DFT results

We ran HSE06 on Be_Mg in MgO (magnesium oxide) (1 in every 27 substituted) and found that its theoretical widest gap near the Fermi level is 6.413 eV and its theoretical gap between filled and empty levels is 6.413 eV. Experimentally, undoped MgO (rocksalt, Fm-3m) has a band gap of 7.67 eV (direct).